DFT results

With HSE06, we obtain for N on Ge's site next to Si on Ge's site in diamond-cubic Ge in Fd-3m (at the measured lattice, charge 0, spin 1/2, about Cs symmetry, nucleus: Ge with 4 Ge at 2.45 Å, 4.0 Å from the atom with the most spin) (remark: the isotropic part lacks core polarization) an a_iso(⁷³Ge) of -15.9 MHz and a b(⁷³Ge) (hyperfine tensor with A∥ = a + 2b) of -2.06 MHz.
With DD-PBE0 on HSE06 geometries, we obtain for the (P(Ge)–Hf(Ge)) defect complex in hexagonal GeO2 (charge 0, spin 1/2, about C1 symmetry, nucleus: Ge with 4 O at 1.73 to 1.75 Å, 3.2 Å from the atom with the most spin) (remark: this charge is never the stable one; the isotropic part lacks core polarization) an a_iso(⁷³Ge) of -29.4 MHz and a b(⁷³Ge) (hyperfine tensor with A∥ = a + 2b) of -1.14 MHz.
With HSE06, we obtain for the Cr(Si) defect in zinc-blende SiGe (an ordered alloy, charge 0, spin 1, about Td symmetry, nucleus: Ge with 3 Si at 2.39 Å and 1 Cr at 2.48 Å, 2.48 Å from the atom with the most spin, mean of 4 alike) (remark: may be spin-contaminated; the isotropic part lacks core polarization) an a_iso(⁷³Ge) of 38.4 MHz and a b(⁷³Ge) (hyperfine tensor with A∥ = a + 2b) of 5.64 MHz.